| compound | system | functional | remark | length of the shortest aluminum–nitrogen bond [angstrom] | length of the longest aluminum–nitrogen bond [angstrom] | Al–N(ads) bond length [angstrom] |
|---|---|---|---|---|---|---|
| AlN(0001) with 0.75 F per top-layer Al atom | surface Al atom (bonded to 3 N, and to N of the adsorbate; 1.8 Å below the adsorbate-free surface's top heavy atom) beside intact adsorbed NH3, coverage = 1.00/nm2 | r2SCAN+rVV10 | the slab has an unscreened polarization field; a bond of the surface opens | 1.87 | 1.91 | 1.95 |